First-principles data

formula	symmetry	case	method	remark	result
reduced-density amorphous InGaZnO₄ (ρ = 5.53 g cm⁻³)	-	In atom (bonded to 4 O; 3.54 Å from the defect) at an O vacancy (charge 0; the missing O was bonded to 1 In, 1 Ga and 2 Zn; nearest metals Ga at 1.6 Å, Zn at 1.8 Å, In at 2.2 Å, Zn at 2.6 Å and Ga at 3.5 Å)	DFT-r2SCAN	such values missed their lab check, which had only other elements; a learned potential made the glass	quadrupole coupling C_Q of ¹¹⁵In -182 MHz; field-gradient asymmetry η 0.78
O at the Σ13 (31-40)[0001] symmetric tilt grain boundary in hcp Ru	-	one solute atom per 0.83 nm²	DFT-r2SCAN	this method missed its lab check	segregation energy from an interstitial site in bulk Ru (negative if bound) (most stable site) -1.84 eV
Al	Fm-3m	cleavage through a sheet of Mo on Al sites in the (111) plane, 3.63 Mo per nm² or 1 per 4 primitive cells of the plane, neutral cell, cut between atomic planes 2.30 Å apart, with Mo on the relaxed surface after cleaving	DFT-r2SCAN	-	Bader charge of Mo -1.59 e; shortest Mo-Al distance 2.638 Å; height of Mo above the outermost host atom -0.27 Å
boron arsenide	F-43m, cubic	antiphase boundary with (110) as its boundary plane, after lateral sliding from ideal registry, at −3% strain along the plane normal, accounting for work done against the constant load	DFT-r2SCAN	not checked against measurements	fault energy 314 mJ/m²
ZnBr + F⁺ + 2e⁻ channel in the electron ionization of gas-phase ZnFBr	-	-	PBE0-D3(BJ)//ωB97X-D3(BJ)	not checked against measurements	thermochemical threshold energy at 0 K 22.38 eV
Al₂Ti	Cmmm, orthorhombic	Al vacancy defect, Al at 4j, with b > a	PBEsol + dilute-defect thermodynamics	not checked against measurements	effective formation energy at low temperature (stoichiometric crystal) 2.28 eV
[In(H₂O)₆]^3+ + C₄H₂O₄^2- = [In(C₄H₃O₄)(OH)(H₂O)₄]^+ + H₂O (aqueous)	-	ligand, in any protonation state: maleate	PBE0-D3(BJ)/SMD//B3LYP-D4 with 12 explicit outer waters	the same calculation in ωB97M-V/SMD missed its lab check; the method's mean absolute error on like measurements is 2.2 log units	log10 of the binding constant at 25 °C 5.8
gas-phase reaction ScEt3 + H2O → ScEt2(OH) + C2H6	-	-	PBE0-D3(BJ)	not checked against measurements	reaction enthalpy at 298 K -191.6 kJ/mol; reaction entropy at 298 K and 1 bar -1 J/(mol K)